Relaxed structures from a DFT study of a Ge dangling bond (backed by two Ge and one O) near the interface of Al2O3 on Ge(001)

They can include metastable forms and reference structures, such as a clean host or a free molecule. Learned potentials proposed many of the starting structures, and made any amorphous part.

A reaction's end (Al52Ge96H6NO90, net moment 1 μB), relaxed in r2SCAN:
245
Lattice="11.3521 0 0 0 11.3521 0 0.9681 0.4424 29.8057" pbc="T T T"
O 8.412 8.739 0.057
O 1.882 9.405 0.133
Ge 4.258 4.345 0.468
Ge 2.001 1.972 0.551
Ge 4.881 10.52 0.571
Ge 7.402 1.293 0.665
H 4.752 1.856 0.725
Ge 10.474 4.811 0.77
Ge 7.364 7.419 0.77
Ge 0.918 6.478 0.908
Ge 9.753 9.694 0.876
Ge 5.707 2.766 1.72
Ge 3.212 0.323 2.003
Ge 0.203 2.987 1.953
Ge 2.938 5.731 2.048
Ge 5.736 8.701 2.012
Ge 8.722 5.822 2.094
Ge 0.132 8.464 2.067
Ge 8.682 11.374 2.246
Ge 1.639 10.072 3.273
Ge 10.207 1.507 3.432
Ge 7.24 4.34 3.358
Ge 4.369 7.211 3.403
Ge 1.657 4.25 3.519
Ge 4.548 1.591 3.572
Ge 10.074 7.214 3.622
Ge 7.221 9.962 3.567
Ge 0.277 0.091 4.831
Ge 8.727 2.951 4.798
Ge 5.858 5.796 4.801
Ge 2.996 8.662 4.812
Ge 5.902 0.111 4.947
Ge 0.211 5.732 4.883
Ge 3.074 2.923 4.973
Ge 8.67 8.612 4.996
Ge 1.65 1.486 6.334
Ge 7.355 1.541 6.299
Ge 10.14 4.338 6.281
Ge 4.485 4.407 6.301
Ge 1.614 7.212 6.266
Ge 7.259 7.164 6.332
Ge 4.44 10.036 6.28
Ge 10.16 10.069 6.286
Ge 8.773 0.137 7.722
Ge 11.565 2.938 7.702
Ge 5.916 2.97 7.695
Ge 3.06 5.82 7.697
Ge 8.739 5.764 7.701
Ge 5.866 8.636 7.706
Ge 11.557 8.624 7.695
Ge 3.076 11.437 7.734
Ge 4.509 1.529 9.126
Ge 10.181 1.542 9.149
Ge 1.646 4.377 9.111
Ge 7.35 4.355 9.123
Ge 4.471 7.227 9.121
Ge 10.149 7.197 9.133
Ge 1.64 10.03 9.108
Ge 7.326 10.054 9.113
Ge 3.047 2.926 10.526
Ge 5.938 5.816 10.477
Ge 3.049 8.631 10.52
Ge 8.737 8.635 10.543
Ge 11.628 11.479 10.518
Ge 8.76 2.95 10.554
Ge 11.605 5.801 10.559
Ge 5.962 11.503 10.562
Ge 4.517 4.384 11.83
Ge 4.468 10.068 11.886
Ge 10.192 10.094 11.897
Ge 1.651 1.51 12.017
Ge 7.401 1.55 12.032
Ge 10.213 4.333 11.962
Ge 7.308 7.205 11.962
Ge 1.663 7.258 11.991
Ge 5.907 3.046 13.31
Ge 3.149 5.774 13.271
Ge 8.798 5.78 13.322
Ge 5.838 8.664 13.312
Ge 11.602 8.761 13.365
Ge 3.115 11.432 13.405
Ge 8.924 11.499 13.422
Ge 11.531 2.864 13.468
Ge 7.331 10.081 14.61
Ge 4.643 1.49 14.724
Ge 1.782 4.311 14.655
Ge 10.178 7.292 14.683
Ge 7.423 4.335 14.769
Ge 4.461 7.199 14.768
Ge 1.628 10.152 14.93
Ge 10.123 1.608 15.148
Ge 11.747 5.879 15.852
Ge 6.45 0.502 15.977
Ge 6.262 6.074 16.014
Ge 8.553 8.565 16.017
Ge 3.114 2.795 16.099
Ge 2.777 8.364 16.161
Ge 7.953 2.487 16.334
Ge 0.587 0.448 16.582
O 7.489 7.229 16.679
O 1.482 7.071 16.826
H 11.03 5.191 17.023
O 1.796 1.907 17.094
O 6.411 3.199 17.342
O 9.127 9.491 17.352
H 5.924 11.523 17.359
O 3.6 9.113 17.471
O 3.599 3.561 17.639
O 5.768 5.882 17.741
O 8.754 2.382 18.006
O 11.748 11.008 18.1
O 6.47 9.138 18.209
Al 5.268 4.241 18.394
Al 1.897 3.169 18.58
Al 1.042 6.791 18.602
Al 6.594 7.356 18.617
Al 4.775 9.154 18.724
O 1.737 5.124 18.829
Al 7.106 2.466 18.93
O 11.465 3.099 18.952
Al 8.406 9.362 18.968
O 5.831 1.322 19.125
O 1.348 8.352 19.203
O 10.802 6.239 19.328
O 8.171 7.583 19.409
Al 11.764 9.796 19.407
Al 9.926 2.261 19.496
O 5.06 7.682 19.644
O 6.648 3.985 19.709
O 4.394 4.761 19.84
O 10.119 9.165 19.819
O 4.493 10.424 19.922
O 7.772 10.699 19.945
Al 11.267 4.614 20.022
Al 6.077 11.32 20.095
O 2.519 3.028 20.241
O 8.175 1.941 20.287
Al 9.845 7.448 20.337
Al 2.75 4.964 20.36
O 10.324 0.74 20.519
O 9.827 3.78 20.652
O 1.416 10.709 20.728
Al 5.667 4.427 21.128
O 3.023 6.59 21.151
Al 3.168 10.478 21.152
Al 8.568 0.374 21.271
O 1.104 4.992 21.296
Al 4.586 7.544 21.4
Al 11.654 0.463 21.649
Al 8.468 3.156 21.564
O 5.712 6.111 21.7
O 11.245 7.405 21.729
O 8.865 6.954 21.827
O 6.422 11.655 21.833
Al 2.756 2.392 21.877
O 3.535 0.697 21.995
Al 1.463 6.627 21.975
O 6.356 8.494 21.988
O 4.648 3.26 22.069
O 3.633 9.061 22.119
Al 7.15 6.948 22.244
O 7.313 4.215 22.315
O 1.015 1.896 22.359
O 8.877 1.711 22.528
O 8.608 10.366 22.545
Al 5.067 0.718 22.934
Al 6.896 9.877 22.904
Al 10.129 7.104 23.068
O 11.299 10.925 23.162
O 2.612 3.288 23.497
O 1.739 6.677 23.642
O 5.352 10.483 23.677
Al 4.332 3.468 23.803
O 7.444 6.405 23.92
Al 9.779 10.254 23.911
Al 4.092 9.162 23.963
Al 0.949 2.706 24.086
Al 7.143 4.579 24.071
O 4.518 7.484 24.119
Al 8.896 1.847 24.239
O 10.093 8.481 24.161
O 4.825 1.822 24.301
O 10.428 5.817 24.305
O 7.39 2.754 24.538
O 10.321 2.9 24.451
O 5.343 4.758 24.528
O 7.333 9.083 24.597
Al 1.077 10.937 24.558
O 2.605 10.044 24.653
Al 0.826 5.939 24.815
O 9.006 11.562 24.934
O 1.357 1.249 25.114
O 0.9 4.24 25.241
Al 7.682 7.448 25.315
Al 9.949 4.404 25.414
Al 4.907 6.364 25.353
O 11.26 10.093 25.606
O 8.163 4.702 25.67
Al 6.451 10.016 25.827
Al 10.751 8.29 25.934
O 4.828 9.492 25.896
Al 5.151 1.48 26.027
O 6.564 0.402 26.113
O 12.124 7.084 26.188
Al 7.29 3.235 26.294
O 6.325 6.947 26.409
O 9.074 7.613 26.365
Al 3.258 10.144 26.355
O 3.754 0.562 26.59
O 2.763 3.085 26.739
O 3.771 5.938 26.681
Al 8.356 11.674 26.671
O 5.648 2.974 26.805
Al 2.122 1.427 26.86
O 8.475 2.141 26.913
Al 0.917 3.837 27.016
O 10.444 4.042 27.08
O 7.814 9.916 27.156
Al 2.221 6.905 27.348
O 2.903 8.646 27.265
O 1.675 10.968 27.322
Al 11.226 10.589 27.427
O 9.929 11.736 27.52
O 11.924 2.165 27.57
Al 3.471 4.393 27.611
O 10.646 8.935 27.656
Al 10.105 2.254 27.765
O 1.79 5.132 27.866
Al 8.904 8.659 27.864
Al 6.258 6.879 28.218
H 5.963 10.123 28.222
H 4.8 11.263 28.27
N 5.121 10.404 28.726
O 6.013 5.233 28.783
O 7.89 7.476 28.834
Al 3.726 8.719 28.889
O 2.623 1.305 29.041
O 2.493 7.291 29.11
O 5.166 7.806 29.141
Al 1.967 11.04 29.118
H 10.937 4.983 29.172
O 11.589 10.883 29.33
O 9.533 2.491 29.436
O 3.851 3.804 29.402
O 7.297 0.474 29.721

A reaction's end (Al52Ge96H6NO90, net moment 1 μB), relaxed in HSE06:
245
Lattice="11.3521 0 0 0 11.3521 0 0.9681 0.4424 29.8057" pbc="T T T"
O 8.513 8.803 0.083
O 6.33 0.366 0.155
Ge 2.138 2.06 0.541
Ge 4.373 4.275 0.462
Ge 7.527 1.526 0.802
Ge 7.456 7.509 0.815
Ge 10.526 4.804 0.853
Ge 0.972 6.482 0.93
Ge 9.871 9.745 0.884
Ge 5.082 10.673 0.889
Ge 3.195 0.348 2.029
Ge 0.308 2.982 1.975
Ge 5.944 3.005 1.96
Ge 3.052 5.727 1.999
Ge 8.78 5.869 2.131
Ge 0.195 8.482 2.125
Ge 5.912 8.77 2.194
Ge 8.818 0.104 2.254
Ge 1.728 10.065 3.345
Ge 7.301 4.432 3.441
Ge 4.438 7.226 3.427
Ge 4.615 1.622 3.542
Ge 10.307 1.564 3.491
Ge 1.739 4.296 3.514
Ge 10.145 7.234 3.661
Ge 7.406 10.049 3.659
Ge 8.771 2.976 4.835
Ge 0.356 0.117 4.868
Ge 0.29 5.748 4.904
Ge 5.912 5.849 4.869
Ge 3.053 8.637 4.864
Ge 5.963 0.154 4.962
Ge 3.156 2.962 4.966
Ge 8.792 8.652 5.069
Ge 1.734 1.522 6.345
Ge 7.397 1.576 6.338
Ge 4.545 4.422 6.336
Ge 10.195 4.361 6.295
Ge 1.674 7.21 6.32
Ge 4.506 10.049 6.287
Ge 10.262 10.105 6.348
Ge 7.329 7.21 6.368
Ge 8.818 0.154 7.745
Ge 0.267 2.954 7.712
Ge 5.956 2.986 7.736
Ge 3.108 5.809 7.737
Ge 8.795 5.783 7.723
Ge 0.273 8.632 7.742
Ge 5.92 8.664 7.734
Ge 3.14 11.454 7.746
Ge 1.688 4.378 9.144
Ge 7.397 4.375 9.143
Ge 4.518 7.239 9.136
Ge 1.701 10.049 9.129
Ge 7.372 10.072 9.142
Ge 4.552 1.541 9.158
Ge 10.228 1.561 9.162
Ge 10.194 7.211 9.162
Ge 5.976 5.825 10.494
Ge 3.091 8.636 10.538
Ge 11.667 11.488 10.528
Ge 6 0.158 10.585
Ge 3.072 2.918 10.552
Ge 8.796 2.959 10.569
Ge 11.637 5.803 10.579
Ge 8.768 8.637 10.566
Ge 4.548 4.387 11.835
Ge 4.503 10.072 11.902
Ge 10.221 10.105 11.902
Ge 1.675 1.511 12.041
Ge 7.432 1.558 12.047
Ge 10.242 4.337 11.979
Ge 7.335 7.208 11.986
Ge 1.687 7.265 12.002
Ge 5.925 3.043 13.32
Ge 3.165 5.768 13.27
Ge 8.818 5.772 13.338
Ge 5.857 8.66 13.325
Ge 11.615 8.765 13.371
Ge 3.135 11.425 13.413
Ge 8.948 11.502 13.431
Ge 11.54 2.856 13.479
Ge 7.347 10.085 14.61
Ge 4.648 1.491 14.731
Ge 1.791 4.305 14.65
Ge 10.183 7.298 14.69
Ge 7.443 4.321 14.783
Ge 4.467 7.194 14.765
Ge 1.646 10.145 14.929
Ge 10.13 1.603 15.156
Ge 11.762 5.883 15.839
Ge 6.457 0.503 15.976
Ge 6.257 6.052 15.998
Ge 8.55 8.565 16.024
Ge 3.102 2.783 16.1
Ge 2.78 8.352 16.157
Ge 7.96 2.47 16.34
Ge 0.582 0.431 16.56
O 7.455 7.239 16.671
O 1.497 7.063 16.817
H 11.044 5.208 17.022
O 1.773 1.896 17.08
O 6.377 3.152 17.359
O 9.109 9.486 17.365
H 5.948 11.509 17.362
O 3.593 9.118 17.46
O 3.575 3.542 17.638
O 5.78 5.846 17.722
O 8.723 2.36 18.017
O 11.715 10.989 18.071
O 6.484 9.151 18.193
Al 5.255 4.216 18.386
Al 6.606 7.348 18.538
Al 1.861 3.149 18.56
Al 1 6.761 18.577
Al 4.791 9.168 18.676
O 1.697 5.096 18.802
Al 7.062 2.421 18.933
O 11.43 3.072 18.953
Al 8.363 9.361 18.965
O 5.794 1.288 19.192
O 1.279 8.323 19.182
O 10.76 6.211 19.31
O 8.15 7.573 19.377
Al 11.711 9.776 19.365
Al 9.886 2.241 19.494
O 5.063 7.674 19.563
O 6.62 3.944 19.725
O 4.372 4.761 19.818
O 10.075 9.162 19.817
O 4.472 10.399 19.901
Al 11.219 4.587 20.004
O 7.73 10.667 19.997
O 2.497 3.013 20.216
Al 6.044 11.293 20.164
O 8.138 1.887 20.283
Al 2.717 4.931 20.321
Al 9.799 7.436 20.307
O 10.301 0.714 20.517
O 9.775 3.752 20.635
O 1.383 10.694 20.675
Al 5.628 4.418 21.119
O 2.97 6.578 21.078
Al 3.121 10.477 21.071
Al 8.592 0.33 21.272
O 1.069 4.971 21.263
Al 4.545 7.502 21.261
Al 8.398 3.135 21.536
Al 11.649 0.44 21.623
O 5.659 6.115 21.68
O 11.178 7.377 21.695
O 8.79 6.976 21.798
Al 2.746 2.388 21.855
Al 1.406 6.615 21.907
O 6.284 11.51 21.94
O 3.475 0.651 21.998
O 4.583 3.281 22.049
O 6.264 8.495 22.032
O 3.549 9.011 22.005
Al 7.085 6.96 22.246
O 0.994 1.884 22.309
O 7.266 4.214 22.305
O 8.816 1.688 22.504
O 8.549 10.346 22.577
Al 4.943 0.605 23.024
Al 10.055 7.1 23.028
Al 6.809 9.873 22.97
O 11.305 10.884 23.129
O 2.585 3.257 23.475
O 1.702 6.699 23.572
Al 4.303 3.455 23.792
Al 3.909 9.087 23.764
O 5.197 10.383 23.832
O 7.396 6.42 23.916
Al 9.775 10.241 23.888
Al 0.915 2.683 24.024
Al 7.114 4.578 24.064
O 10.038 8.462 24.143
Al 8.882 1.841 24.208
O 10.374 5.781 24.206
O 4.818 1.816 24.291
O 4.448 7.566 24.299
O 10.312 2.881 24.382
O 7.389 2.754 24.517
O 5.305 4.764 24.51
Al 1.069 10.907 24.542
O 2.619 10.022 24.636
Al 12.113 5.919 24.699
O 7.242 9.097 24.673
O 9.057 11.567 24.906
O 1.344 1.228 25.037
O 0.855 4.233 25.153
Al 7.646 7.452 25.321
Al 9.944 4.377 25.354
Al 4.889 6.349 25.401
O 8.167 4.697 25.63
O 11.258 10.059 25.578
Al 10.715 8.274 25.907
Al 5.178 1.481 26.025
Al 6.42 10.022 25.959
O 6.611 0.419 26.08
O 12 6.99 26.109
Al 7.324 3.22 26.272
O 6.334 6.891 26.424
O 9.035 7.643 26.373
Al 3.26 10.129 26.359
O 3.751 0.587 26.525
O 2.755 3.103 26.621
O 4.906 9.573 26.566
Al 8.433 11.684 26.62
Al 2.132 1.444 26.744
O 3.738 5.913 26.688
O 5.692 2.971 26.785
O 8.528 2.133 26.869
Al 0.892 3.816 26.924
O 10.44 4.027 27.017
O 2.707 8.515 27.043
Al 2.075 6.811 27.25
O 7.898 9.988 27.184
O 1.703 10.993 27.241
Al 11.275 10.571 27.423
O 11.938 2.154 27.48
O 9.983 11.731 27.529
Al 3.424 4.378 27.565
O 10.678 8.917 27.632
Al 10.134 2.26 27.755
O 1.735 5.085 27.809
Al 8.945 8.697 27.87
Al 6.327 6.892 28.226
H 5.1 10.854 28.423
H 6.717 10.512 28.476
Al 3.553 8.498 28.611
O 6.281 5.317 28.939
O 7.883 7.626 28.883
O 2.633 1.424 29.036
O 2.338 7.264 29.036
O 5.107 7.856 28.953
H 5.61 9.376 28.98
N 5.825 10.402 28.968
Al 2.103 11.131 29.018
H 11.018 5.025 29.235
O 3.986 3.89 29.253
O 11.748 10.813 29.302
O 9.587 2.576 29.416
O 3.235 9.96 29.468

A reaction's end (Al52Ge96H6NO90, net moment 1 μB), relaxed in HSE06:
245
Lattice="11.3521 0 0 0 11.3521 0 0.9681 0.4424 29.8057" pbc="T T T"
O 8.522 8.728 0.089
Ge 4.31 4.241 0.565
Ge 7.525 1.425 0.655
Ge 2.003 1.99 0.687
Ge 10.615 4.925 0.758
Ge 1.125 6.582 0.81
Ge 7.437 7.488 0.888
Ge 9.859 9.709 0.879
Ge 3.41 0.314 1.9
Ge 5.978 2.924 1.9
Ge 5.713 8.862 1.937
Ge 0.259 3.091 2.011
Ge 3.052 5.752 2.072
Ge 8.854 5.885 2.114
Ge 0.25 8.502 2.083
Ge 8.786 0.09 2.205
Ge 1.796 10.137 3.231
Ge 10.29 1.553 3.442
Ge 7.356 4.399 3.367
Ge 4.531 7.242 3.39
Ge 4.651 1.604 3.522
Ge 1.732 4.32 3.55
Ge 7.311 9.998 3.505
Ge 10.21 7.242 3.636
Ge 0.389 0.127 4.802
Ge 8.799 2.971 4.81
Ge 5.955 5.814 4.82
Ge 3.106 8.674 4.778
Ge 6 0.132 4.918
Ge 3.181 2.953 4.94
Ge 0.314 5.776 4.931
Ge 8.776 8.671 4.962
Ge 1.747 1.522 6.311
Ge 7.421 1.561 6.301
Ge 4.575 4.418 6.306
Ge 10.211 4.366 6.283
Ge 7.362 7.206 6.305
Ge 1.717 7.264 6.276
Ge 4.529 10.06 6.255
Ge 10.261 10.111 6.269
Ge 8.852 0.158 7.712
Ge 0.288 2.957 7.689
Ge 5.983 2.977 7.708
Ge 3.142 5.84 7.693
Ge 8.809 5.794 7.699
Ge 0.28 8.655 7.695
Ge 5.948 8.657 7.687
Ge 3.155 11.457 7.717
Ge 4.571 1.54 9.132
Ge 10.248 1.567 9.143
Ge 1.713 4.398 9.103
Ge 7.414 4.378 9.119
Ge 4.548 7.249 9.115
Ge 10.217 7.222 9.13
Ge 1.71 10.059 9.103
Ge 7.395 10.071 9.104
Ge 3.097 2.935 10.526
Ge 5.995 5.827 10.479
Ge 3.105 8.643 10.513
Ge 8.79 8.643 10.545
Ge 11.683 11.495 10.514
Ge 8.813 2.966 10.552
Ge 11.657 5.811 10.554
Ge 6.02 11.506 10.56
Ge 4.567 4.394 11.829
Ge 4.518 10.075 11.886
Ge 10.236 10.113 11.892
Ge 1.693 1.522 12.02
Ge 7.446 1.559 12.03
Ge 10.261 4.344 11.965
Ge 7.356 7.21 11.971
Ge 1.704 7.269 11.985
Ge 5.939 3.041 13.314
Ge 3.178 5.773 13.264
Ge 8.836 5.777 13.337
Ge 5.872 8.662 13.315
Ge 11.628 8.767 13.361
Ge 3.15 11.432 13.4
Ge 8.962 11.511 13.425
Ge 11.555 2.859 13.47
Ge 1.803 4.31 14.647
Ge 7.36 10.089 14.604
Ge 4.654 1.496 14.732
Ge 10.194 7.31 14.696
Ge 7.453 4.322 14.782
Ge 4.476 7.202 14.763
Ge 1.655 10.15 14.922
Ge 10.131 1.617 15.16
Ge 11.777 5.891 15.839
Ge 6.459 0.498 15.978
Ge 6.26 6.052 15.997
Ge 8.551 8.574 16.038
Ge 3.105 2.787 16.109
Ge 2.787 8.359 16.166
Ge 7.933 2.477 16.371
Ge 0.582 0.43 16.562
O 7.453 7.243 16.673
O 1.515 7.058 16.827
H 11.056 5.213 17.019
O 1.774 1.895 17.084
O 6.368 3.126 17.377
O 9.092 9.495 17.386
H 5.962 11.513 17.372
O 3.597 9.127 17.471
O 3.576 3.537 17.651
O 5.784 5.836 17.723
O 8.703 2.331 18.046
O 11.718 10.977 18.068
O 6.482 9.151 18.204
Al 5.25 4.211 18.403
Al 6.6 7.345 18.538
Al 1.851 3.131 18.575
Al 0.992 6.746 18.587
Al 4.791 9.18 18.693
O 1.682 5.076 18.813
Al 7.042 2.392 18.969
O 11.419 3.048 18.969
Al 8.339 9.363 18.989
O 5.781 1.255 19.23
O 1.258 8.312 19.189
O 10.751 6.196 19.324
O 8.138 7.567 19.385
Al 11.698 9.77 19.373
Al 9.869 2.218 19.515
O 5.058 7.67 19.562
O 6.596 3.927 19.73
O 4.362 4.755 19.834
O 10.06 9.157 19.83
O 4.459 10.386 19.938
Al 11.208 4.568 20.017
O 7.698 10.644 20.058
O 2.496 2.997 20.231
Al 6.017 11.288 20.25
O 8.114 1.868 20.327
Al 2.704 4.909 20.333
Al 9.787 7.428 20.314
O 10.277 0.686 20.52
O 9.768 3.727 20.655
O 1.37 10.688 20.686
Al 5.619 4.403 21.139
O 2.949 6.561 21.072
Al 3.105 10.467 21.101
Al 4.521 7.479 21.246
O 1.055 4.954 21.28
Al 8.578 11.649 21.32
Al 11.628 0.437 21.625
Al 8.406 3.107 21.578
O 5.648 6.112 21.686
O 11.162 7.37 21.709
O 8.773 6.969 21.803
Al 2.752 2.371 21.877
Al 1.39 6.605 21.911
O 3.51 8.965 21.996
O 6.228 11.486 22.03
O 3.452 0.63 22.051
O 4.581 3.262 22.078
O 6.229 8.496 22.097
O 0.973 1.889 22.297
O 7.27 4.216 22.299
Al 7.068 6.97 22.256
O 8.846 1.657 22.536
O 8.489 10.325 22.65
Al 10.033 7.093 23.038
Al 4.894 0.581 23.141
Al 6.741 9.866 23.078
O 11.249 10.864 23.112
O 2.593 3.215 23.505
O 1.707 6.706 23.574
Al 3.837 9.03 23.748
Al 4.325 3.397 23.839
O 7.387 6.436 23.928
Al 9.739 10.228 23.934
O 5.092 10.33 23.898
Al 0.889 2.695 24.004
Al 7.116 4.586 24.052
Al 8.895 1.822 24.245
O 10.389 5.78 24.212
O 9.974 8.437 24.171
O 4.856 1.802 24.393
O 10.312 2.899 24.388
O 4.41 7.575 24.411
O 7.419 2.771 24.491
O 5.31 4.764 24.493
Al 1.011 10.884 24.51
O 2.545 9.987 24.593
Al 12.129 5.92 24.71
O 7.136 9.097 24.805
O 1.266 1.213 24.984
O 9.054 11.557 24.961
O 0.889 4.236 25.169
Al 7.644 7.459 25.343
Al 9.937 4.394 25.357
Al 4.891 6.295 25.419
O 8.165 4.716 25.627
O 11.213 10.039 25.566
Al 10.695 8.24 25.928
O 12.009 6.973 26.13
O 6.608 11.707 26.079
Al 7.329 3.227 26.229
Al 6.387 9.969 26.199
O 3.623 0.574 26.34
Al 5.178 1.427 26.266
Al 3.185 10.171 26.302
O 9.021 7.617 26.414
O 6.335 6.867 26.457
Al 2.05 1.443 26.633
O 2.752 3.084 26.728
O 5.697 3.07 26.739
O 3.765 5.884 26.734
Al 8.388 11.65 26.685
O 8.509 2.128 26.857
Al 0.891 3.847 26.948
O 2.677 8.536 26.939
O 4.832 9.606 26.911
O 10.436 4.061 27.019
O 1.651 11.005 27.218
Al 2.135 6.835 27.256
O 7.867 9.932 27.303
O 11.904 2.159 27.41
Al 11.239 10.554 27.417
O 10.68 8.892 27.636
O 9.962 11.722 27.555
Al 10.121 2.264 27.725
Al 3.42 4.369 27.666
O 1.742 5.116 27.86
Al 8.958 8.662 27.946
Al 6.469 6.781 28.225
Al 3.819 8.692 28.323
N 5.229 1.112 28.426
H 4.243 1.279 28.59
H 5.713 1.981 28.627
O 6.05 5.28 28.926
O 7.977 7.461 28.924
O 2.704 7.31 28.965
O 5.347 7.967 28.986
Al 2.082 11.084 28.988
O 2.435 1.406 29.184
H 11.012 5.032 29.199
O 3.365 10.031 29.334
O 11.748 10.718 29.284
O 9.628 2.616 29.391
O 3.883 3.793 29.438
H 5.815 8.722 29.389
O 7.509 0.627 29.674
Ge 5.844 11.274 29.783
